First-principles data

crystal  symmetry  system  functional  result
trigonal LaMgAuP₂  P3m1  electrons in the conduction band  HSE06 + spin-orbit coupling  thermopower S with 1e+18 carriers/cm³ at 900 K -319 uV/K; thermopower S with 1e+19 carriers/cm³ at 900 K -476 uV/K; thermopower S with 1e+20 carriers/cm³ at 900 K -290 uV/K; thermopower S with 1e+21 carriers/cm³ at 900 K -124 uV/K
CaMg3O4  Cmmm  electrons  HSE06 + spin-orbit coupling  thermopower S with 1e+18 carriers/cm³ at 300 K -361 uV/K; thermopower S with 1e+19 carriers/cm³ at 300 K -175 uV/K; thermopower S with 1e+20 carriers/cm³ at 300 K -50 uV/K